AgHS [Aem2], -1.5% biaxial strain in the (100) plane by r2SCAN+D3(BJ) (remark: doubtful: it relaxed to a cell whose proportions differ from the given one's by over 8%) -> lowest ω_opt(Γ) (< 0 if imaginary) 50.25 cm⁻¹
rhombohedral Ga3B2NAs4 [#160] by r2SCAN -> lowest ω_opt(Γ) (< 0 if imaginary) 55.22 cm⁻¹
HgInCl [F-43m] by PBEsol -> lowest ω_opt(Γ) (< 0 if imaginary) 63.21 cm⁻¹
tetragonal Ga3AgAs2Se2 [#115], biaxially strained by +2.4% in the (110) plane, cell otherwise fixed by PBEsol -> lowest ω_opt(Γ) (< 0 if imaginary) 37.12 cm⁻¹